Task: estimate the GGA-PBEsol result for Pca2₁ ZrO2 with 3.12% Zn on cation sites, compensated by vacancies on 1.56% of O sites (ε_biax = -2%, (001) film, one Zr31ZnO63 SQS, monodomain, axes: 1 long, 3 along P (P = 0 in fluorite)) (remark: not checked against measurements; functionals disagree widely).
Answer: piezoelectric constant e33 -0.84 C/m²

Q: What does GGA-PBEsol give for wurtzite Ga0.75Sc0.25N with La on 2.08% of the cation sites (stress-free, one quasi-random Ga35Sc12LaN48 cell, uniform polarization reversal through the layered hexagonal structure) (remark: the same calculation in r2SCAN+rVV10 missed its lab check; real films switch at far lower fields)?
A: The Ec (intrinsic, max. path slope, forward) is 23.9 MV/cm and the Ec (intrinsic, max. path slope, backward) is 23.7 MV/cm.

Task: estimate the ωB97M-V//ωB97X-D3(BJ) result for gaseous NiH(EtCp) (remark: the singlet is spin-contaminated, so the true gap may be twice this).
Answer: ΔE(triplet → singlet) 36.1 kJ/mol

Q: What does r2SCAN+rVV10 give for the reaction [C2H3O2]* + AlMe2(OiPr) → Me* + [C2H3O2]AlMe(OiPr)* (AlMe2(OiPr) = isopropoxodimethylaluminium) at a full inhibitor layer of acetic acid (bound by AcOH → C2H3O2* + ½ H2; 7.6 per nm²), less one molecule per cell, on clean Ru(0001) (1.57 nm² supercell) (remark: not checked against measurements)?
A: The transition-state energy referenced to the reactants at infinite separation is -0.71 eV, the activation energy from the adsorbed state is 0.45 eV and the adsorbed-product state energy with respect to the isolated reactants is -2.02 eV.